At the r2SCAN level, Ba2CaRuSe6 (I4/m) (ε_biax = -2.4% in the (001) plane) shows a lattice parameter a of 6.605 Å, a lattice parameter c of 12.22 Å, a density of 5.540 g/cm^3, a mean nearest-neighbour (NN) spacing of 2.707 Å, a d_min(Ca–first shell) of 2.731 Å and a largest Ca–ligand distance in the first coordination shell of 2.731 Å.